Computed values

1. Hg3Ti6N4 in P63/mmc, #194: GGA-PBEsol total magnetic moment per atom 0.00 μ_B/atom
2. Mg2CoGa in P63/mmc, #194: r2SCAN+rVV10 total magnetic moment per atom 0.00 μ_B/atom